DFT results

| Crystal | Space group | System | Method | Volume [Å³ per atom] |
|---|---|---|---|---|
| Ga<sub>2</sub>AlB<sub>2</sub>P<sub>5</sub> | R3m | -2% uniaxial deformation along [0001] | r²SCAN | 16.6 |
| AgPd2Zn | P4/mmm | started as P4/mmm | rMS-RPBEl | 15.0 |